Simulation summary

| Compound | Symmetry | System | Functional | Remark | Result |
|---|---|---|---|---|---|
| Gd2SnO4 | Pnma | - | r²SCAN+rVV10 | the magnetic order is undecided | magnetic moment 0.00 μ_B/atom |
| ZrSi6 | Cmcm | - | DFT (r2SCAN) | - | formation energy from the elements -0.23 eV atom⁻¹ |
| ordered SrFeAs1.5P0.5 | Pm | - | DFT (r2SCAN) | - | D_calc 5.17 g/cm^3; cohesive energy 3.90 eV atom⁻¹ |
| Ge2ReO6 | P-31m | - | r²SCANh | - | calculated band gap E_g 2.30 eV |
| ScTi3Mn8 | R3m | - | DFT (PBEsol) | - | formation energy from the elements -0.21 eV atom⁻¹ |
| Cu4TaO4 | P1 | - | DFT (r2SCAN) | - | D_calc 7.53 g/cm^3; decomposition energy ΔE_d (compound minus competing phases) 63 meV/atom; cohesive energy 5.27 eV atom⁻¹; density of states at the Fermi level 0.16 per eV per atom |
| CaTiVCoCu | Cmcm | - | DFT (r2SCAN) | - | maximum local magnetic moment 1.62 Bohr magnetons; magnetic polarization J 0.15 T; magnitude of the spin polarisation P at the Fermi energy 12 % |
| MgTe | F-43m | (110) surface | r²SCAN+rVV10 | - | ionization energy 6.11 eV |
| VF4 | P2_1/c | double counting: fixed, bands: pbesol, kelvin: 600 | PBEsol+DMFT at 600 K with a fixed double counting | - | proportion of states on the magnetic ions at the poorer edge of the DMFT band gap, defined as 0 if the gap is absent or set by a broad band 84 % |
| Ni2AlZr2N5 | C2/m | - | DFT (r2SCAN) | - | D_calc 6.38 g/cm^3; decomposition energy ΔE_d (compound minus competing phases) 153 meV/atom; cohesive energy 5.84 eV atom⁻¹ |
| BiPa2S6 | P-1 | - | r²SCAN+rVV10 | - | D_calc 7.46 g/cm^3; decomposition energy ΔE_d (compound minus competing phases) -18 meV/atom; cohesive energy 5.30 eV atom⁻¹ |
| BaIr2O5 | Cmcm | - | DFT (r2SCAN) | - | cell volume per atom 13.3 Å^3/atom |